DFT results

Compound  System  Theory  Remark  Adsorption energy prior to reaction, negative for binding [eV]  ΔE$_{rxn}$ from the separated reactants to the separated products [eV]  E(adsorbed products) − E(separated reactants), before desorption [eV]  Desorption energy E$_{des}$ (gaseous product) [eV]
Cl-covered Si(001)-2×1, strained by +3.0% in its plane  reaction GeH4(g) + Cl* → H* + GeH3Cl(g) (exchange with a surface group; the two bonds swap partners) at a surface Si atom, 2.51 nm² cell  ωB97M-V//r2SCAN+rVV10  not checked against measurements  -0.14  0.26  -0.07  0.33